DFT results

Calculations on N on O's site in amorphous In-Ga-Zn oxide (In:Ga:Zn = 1:4:1) (at an O site originally bonded to Ga at 1.87 Å, Ga at 2.10 Å, In at 2.18 Å) with HISS (remark: a learned potential made the glass; not checked against measurements, and a related check on crystals missed; a single hole may be bound too weakly; one site in one model) yield an effective correlation energy U of 1.44 eV.
Calculations on a Si dangling bond (backed by three Si, a centre of the Pb family) near the interface of SiO2 on Si0.75Ge0.25(110) coherently strained to Si (0.8 Å from interface 2 on the Si0.75Ge0.25 side) with TASK (remark: one site in one model; the same calculation in HSE06 failed its lab check on Si and SiC) yield an effective correlation energy U (charge 0) of 1.02 eV.
Calculations on interstitial molecular O2 in amorphous In-Ga-Zn-O with In:Ga:Zn of 1:2:1 (cavity-adjacent position occupied in the 0 charge state by spin-triplet O2, both O atoms uncoordinated by metal) with HSE06 (relaxed in HSE06) (remark: a learned potential made the glass; not checked against measurements, and a related check on crystals missed; one site in one model) yield an effective correlation energy U of 0.34 eV.
Calculations on O_i defect in amorphous In-Ga-Zn oxide, cation ratio In:Ga:Zn = 2:1:1 (at a site where it relaxes in charge state 0 to a peroxide ion, with O–In bonds of 2.25, 2.27 and 2.28 Å on one O and 2.15 and 2.59 Å on the other) with DD-PBE0 (remark: a learned potential made the glass; not checked against measurements, and a related check on crystals missed; a single hole may be bound too weakly; one site in one model; a lower form of another sort isn't counted) yield an effective correlation energy U of -0.45 eV.
With r2SCAN, we obtain for an O-vacancy center near the dielectric/semiconductor interface of HfO2/SiO2/s-Si0.75Ge0.25(001) (strained to Si) (2.2 Å into the amorphous SiO2 from interface 1, the upper (001) face of Si0.75Ge0.25 against SiO2, at a site bonded to 2 Si) (remark: one site in one model; not converged with the cell's size; the same calculation in HSE06 missed its lab check) an effective correlation energy U (charge +1) of 0.12 eV.
With HSE06, we obtain for an interstitial O2 molecule in amorphous In-Zn oxide (In:Zn = 1:1) (at a site beside a void where it rests at charge 0 as a triplet O2 molecule, with O bonded to no metal, and O bonded to no metal) (remark: a learned potential made the glass; not checked against measurements, and a related check on crystals missed; one site in one model) an effective correlation energy U of -0.24 eV.
Calculations on interstitial H near the interface of amorphous Al2O3 on amorphous InGa3Zn2O8 (2.4 Å into the amorphous Al2O3 from interface 2, bonded to 1 O at charge +1, bonded to 2 Al at charge -1) with HSE06 (remark: one site in one model; this method missed its lab check) yield an effective correlation energy U (charge 0) of -3.51 eV.
Calculations on O at an interstitial site in a-InGaZnO4 (site geometry at q = 0: peroxide, O(1)–Zn 1.94 Å, O(1)–In 2.19 Å, O(2)–In 2.16, 2.20, 2.30 Å) with HSE06 (relaxed in HSE06) (remark: a learned potential made the glass; not checked against measurements, and a related check on crystals missed; one site in one model) yield an effective correlation energy U of -0.55 eV.
With HISS, we obtain for N on O's site in amorphous In-Ga-Zn oxide (In:Ga:Zn = 2:1:2) (at an O site originally bonded to Ga at 1.82 Å, Ga at 1.85 Å, Zn at 1.98 Å) (remark: a learned potential made the glass; not checked against measurements, and a related check on crystals missed; a single hole may be bound too weakly; one site in one model) an effective correlation energy U of 0.17 eV.
With r2SCAN, we obtain for a hole-induced peroxide defect (self-trapped holes, net charge +2) in amorphous In-Ga-Zn oxide of atomic ratio In:Ga:Zn = 1:3:6 (location: within a few Å of O (VBM site), original bonds: Zn 1.93 Å, Zn 2.02 Å, Zn 2.03 Å, Zn 2.13 Å) (remark: a learned potential made the glass; not checked against measurements, and a related check on crystals missed; a single hole may be bound too weakly; one site in one model; includes a lasting rearrangement of the glass; a lower form of another sort isn't counted; the holes would rather be in the valence band) an effective correlation energy U of -0.61 eV.
With DD-PBE0, we obtain for N on O's site in amorphous In-Zn oxide (In:Zn = 2:1) (at an O site originally bonded to In at 2.11 Å, In at 2.14 Å, In at 2.16 Å, Zn at 2.39 Å) (remark: a learned potential made the glass; not checked against measurements, and a related check on crystals missed; a single hole may be bound too weakly; one site in one model) an effective correlation energy U of 0.33 eV.
Calculations on interstitial O in amorphous In-Ga oxide (In:Ga = 3:1) (at a site where it rests at charge 0 as a peroxide ion, with O bonded to Ga at 1.90 Å, In at 2.24 Å, In at 2.45 Å, and O bonded to In at 2.18 Å, In at 2.28 Å) with HSE06 (relaxed in HSE06) (remark: a learned potential made the glass; not checked against measurements, and a related check on crystals missed; one site in one model) yield an effective correlation energy U of -1.26 eV.
With r2SCAN, we obtain for O at an interstitial site in a-Ga2O3 (site optimized at q = 0 to a peroxide unit, with Ga neighbors 1.92 and 2.08 Å from one O and 1.89 and 2.10 Å from the other) (remark: a learned potential made the glass; not checked against measurements, and a related check on crystals missed; a single hole may be bound too weakly; one site in one model; includes a lasting rearrangement of the glass) an effective correlation energy U of -0.16 eV.
With DD-PBE0, we obtain for interstitial O in amorphous In-Ga oxide (In:Ga = 1:5) (at a site where it rests at charge 0 as a peroxide ion, with O bonded to Ga at 2.00 Å, Ga at 2.02 Å, and O bonded to Ga at 1.86 Å, In at 2.52 Å) (remark: a learned potential made the glass; not checked against measurements, and a related check on crystals missed; a single hole may be bound too weakly; one site in one model) an effective correlation energy U of -1.15 eV.
Calculations on interstitial molecular O2 in amorphous In-Ga-Zn-O with In:Ga:Zn of 4:2:3 (at a site beside a void where it rests at charge 0 as a triplet O2 molecule, with O bonded to In at 2.51 Å, In at 2.64 Å, and O bonded to no metal) with HISS (remark: a learned potential made the glass; not checked against measurements, and a related check on crystals missed; one site in one model) yield an effective correlation energy U of 0.70 eV.
Calculations on interstitial H near the interface of SiO2 on 4H-SiC(1-100) (2.9 Å into the 4H-SiC from interface 1, bonded to 1 C + 1 Si at charge +1, bonded to 3 Si at charge -1) with TASK (remark: one site in one model; its depth differs with its charge; the same calculation in HSE06 missed its lab check) yield an effective correlation energy U (charge 0) of -1.32 eV.